DFT results

| Compound | Symmetry | Case | Functional | Remark | Result | experiment |
|---|---|---|---|---|---|---|
| InGaPSb | P222_1, #17 | at the lattice parameters of InAlPSb | r²SCAN | - | B0 58 GPa | - |
| MoPt3Cu2 | P4/mmm, #123 | (001) biaxial strain, ε = +0.5% | GGA-PBEsol | - | density of states N(E) averaged over approximately EF ± 0.2 eV 0.603 states/eV per atom; E(ε) − E(0) 0.536 meV atom⁻¹; mean in-plane stress σ∥ (positive = tensile) 1.326 GPa | - |
| Hg3SeTe2 | I-4m2, #119 | pressurized to 6 GPa | PET-OMat-S (machine-learned potential) | without LO-TO splitting | highest-frequency Γ mode without LO–TO splitting 171 cm⁻¹ | - |
| InVO4 | I4_1/a, #88 | at the lattice parameters of ScVO4 | SCAN+rVV10 | - | CBM effective mass 1.26 m_e | - |
| Pd2Co3In3 | P-62m, #189 | - | rev-vdW-DF2 | - | density of states N(E) averaged over approximately EF ± 0.2 eV 1.132 states/eV per atom; DOS spin polarization near EF -66.97 %; highest spin magnetic moment among all atomic sites 1.379 μB | - |
| C8H6O2 | P2_1/c, #14 | - | r²SCAN+D3(BJ) | - | calculated Eg (direct) 2.941 eV | - |
| Sr2ReCdO6 | Fm-3m, #225 | - | r²SCAN | - | density ρ 6.855 g/cm3; average nearest-neighbor distance 2.132 Å; a-axis length 8.204 Å; average nearest-neighbor distance at the 6-coordinate Re site 1.901 Å | - |
| HfNi5As | P4/mmm, #123 | - | SevenNet-0 (machine-learned potential) | - | B0 181 GPa | - |
| Ta2VSiC4 | P3m1 | - | r²SCAN | - | density of states N(E) averaged over approximately EF ± 0.2 eV 0.514 states/eV per atom | - |
| NaBaHgBi | F-43m, #216 | (111) biaxial strain, ε = +0.5% | LMBJ | doubtful | harmonic mean of the directional hole effective masses 0.699 m_e | - |
| ZrRuFeGe | F-43m, #216 | - | B1WC | - | calculated band gap 1.22 eV | - |
| KO2I | C2/c, #15 | - | MGGAC | - | calculated Eg (direct) 1.835 eV | - |
| Ag4Au4Al | Cm | +2% biaxial strain in the (001) plane, other dimensions held | EAM (force field) | - | E(ε) − E(0) 10.26 meV atom⁻¹; mean in-plane stress σ∥ (positive = tensile) 4.546 GPa | - |
| α-PbO | P4/nmm | -2% uniaxial strain along [110] | HSE | - | calculated band gap 1.81 eV | unstrained PbO (α-PbO litharge, tetragonal, P4/nmm): band gap 1.92 eV |
| Ag2Al2S3Te | C2 | - | MGGAC | doubtful | harmonic mean of the directional hole effective masses 1.536 m_e | - |
| LuNi3Si2 | P6/mmm, #191 | +1.5% (0001) biaxial strain, out-of-plane dimension fixed | r²SCAN | - | density of states N(E) averaged over approximately EF ± 0.2 eV 0.593 states/eV per atom; E(ε) − E(0) 6.353 meV atom⁻¹; mean in-plane stress σ∥ (positive = tensile) 5.138 GPa | - |
| HfRh4Cu2Si | P4/mmm, #123 | - | HSE | - | density of states N(E) averaged over approximately EF ± 0.2 eV 0.317 states/eV per atom; shear modulus (VRH average) 82.79 GPa; isotropic Young's modulus in the Voigt–Reuss–Hill (VRH) scheme 220.7 GPa; second-order elastic constant C11 327.3 GPa; second-order elastic constant C12 137.2 GPa; second-order elastic constant C13 192.7 GPa | - |
| Ag2In2S3Te | C2, #5 | - | GGA-PBEsol | - | B0 56 GPa | - |
| TiRhCoGe | R3m | - | MS1 | - | net magnetization 0.00 μB per atom | - |
| Sr2YRuO6 | C2/m, #12 | - | SevenNet-0 (machine-learned potential) | - | shear modulus (VRH average) 49.25 GPa; isotropic Young's modulus in the Voigt–Reuss–Hill (VRH) scheme 131.8 GPa; Poisson's ratio (Voigt–Reuss–Hill average) 0.339; polycrystalline longitudinal sound velocity 6.111 km/s; aggregate shear-wave velocity VS 3.018 km/s; Debye temperature from elastic constants 416.9 K | - |
| Pb4Hf3O10 | I4/mmm, #139 | at the lattice parameters of Ba4Hf3O10 | LAK | - | calculated band gap 2.70 eV | - |
| ZnH12TeO9 | R3, #146 | - | MACE-MPA-0 (machine-learned potential) | - | E_f -1.23 eV per atom | - |
| K4Pb4As2SbP | Cm, #8 | - | HSE | - | calculated band gap 0.68 eV | - |
| KScTe2 | R-3m, #166 | - | r²SCAN | - | lowest zone-center optical phonon frequency (negative if imaginary) 92.56 cm⁻¹ | - |